Calculated properties

At the r²SCAN+rVV10 level, Cl7 K3 Pa1 [Cm, #8] shows a formation energy per atom of -2.30 eV per atom.
According to r2SCAN, Cu3 Pt2 Zn1 [P2$_1$/m, #11] has a formation energy per atom of -0.27 eV per atom.
According to r2SCAN, Al1 Fe1 [R$\bar{3}$m, #166] has a formation energy per atom of -0.23 eV per atom. Experiment gives Al1 Fe1 (B2, Pm-3m) a formation enthalpy of -0.26 eV/atom.
At the r2SCAN level, Li2OsO4 [P-1] shows a formation energy per atom of -1.63 eV per atom.
According to r²SCAN+U, Cu9O2(PO4)4(OH)2 [P-1] has a formation energy per atom of -1.57 eV per atom.
At the r²SCAN+rVV10 level, Cs3 Pa1 S8 [I$\bar{4}$2m, #121] shows a formation energy per atom of -1.24 eV per atom.
At the r2SCAN level, Br8 Li6 Zn1 [Fm$\bar{3}$m, #225] shows a formation energy per atom of -1.58 eV per atom.
According to r2SCAN, In3 Ir1 Rh1 Zr3 [P$\bar{6}$, #174] has a formation energy per atom of -0.72 eV per atom.
At the r2SCAN level, O24 P6 Ta3 Te1 [R3, #146] shows a formation energy per atom of -2.46 eV per atom.
According to r²SCAN+rVV10, Br3 Pb3 Sb1 [P2$_1$/m, #11] has a formation energy per atom of -0.67 eV per atom.
According to r2SCAN, Ga2 Ge2 K1 Li2 [R$\bar{3}$m, #166] has a formation energy per atom of -0.34 eV per atom.
According to r2SCAN, TlAg2IF2 [P21/m] has a formation energy per atom of -1.11 eV per atom.
At the r2SCAN level, Hf1 Pt4 Rh1 [C2/m, #12] shows a formation energy per atom of -0.70 eV per atom.
According to r2SCAN, Cr1 Li2 Se4 V1 [P2/m, #10] has a formation energy per atom of -1.12 eV per atom.
At the r2SCAN level, Ni2 Sc2 Zn1 [C2/c, #15] shows a formation energy per atom of -0.47 eV per atom.
According to r²SCAN+rVV10, C$_6$H$_{12}$N$_2$O$_7$P$_2$ [P$\bar{1}$, #2] has a formation energy per atom of -0.87 eV per atom.
At the r²SCAN+rVV10 level, Hf2 K1 Te4 [C2/m, #12] shows a formation energy per atom of -1.05 eV per atom.
At the r2SCAN level, Al7 Sr8 [P2$_1$3, #198] shows a formation energy per atom of -0.25 eV per atom.
At the r2SCAN level, In1 Ru1 Th1 [C2/m, #12] shows a formation energy per atom of -0.58 eV per atom.
At the r2SCAN level, Au1 Cr1 Pd6 [P4/mmm, #123] shows a formation energy per atom of -0.12 eV per atom.
According to r2SCAN, NaLiCuF4 [Imma] has a formation energy per atom of -2.51 eV per atom.
According to r²SCAN+rVV10, Bi6 La3 Mg2 [C2/m, #12] has a formation energy per atom of -0.83 eV per atom.
According to r2SCAN, Ga1 O7 Pr2 Sb1 [Imma, #74] has a formation energy per atom of -2.69 eV per atom.
According to r2SCAN, Li1 Pa1 S4 Ti1 [Imma, #74] has a formation energy per atom of -1.72 eV per atom.
At the r2SCAN level, In1 Ir1 O6 Sr2 [C2/m, #12] shows a formation energy per atom of -2.07 eV per atom.
At the r2SCAN level, Cu1 Fe2 Ni8 [C2/m, #12] shows a formation energy per atom of -0.04 eV per atom.
At the r2SCAN level, Ge4 La1 Rh2 Y1 [Immm, #71] shows a formation energy per atom of -0.93 eV per atom.
At the r²SCAN+rVV10 level, Cl6 K3 Pu1 [R$\bar{3}$, #148] shows a formation energy per atom of -2.37 eV per atom.
According to r²SCAN+rVV10, Cs1 Se5 Ti1 U1 [Pmma, #51] has a formation energy per atom of -1.41 eV per atom.
At the r2SCAN level, Mg2 Rh3 Si1 [Cmmm, #65] shows a formation energy per atom of -0.77 eV per atom.
According to r²SCAN+rVV10, C$_8$H$_{20}$N$_6$S$_2$ [Cc, #9] has a formation energy per atom of -0.17 eV per atom.
According to r²SCAN+rVV10, Bi3 La2 O2 Sr4 [I4/mmm, #139] has a formation energy per atom of -1.86 eV per atom.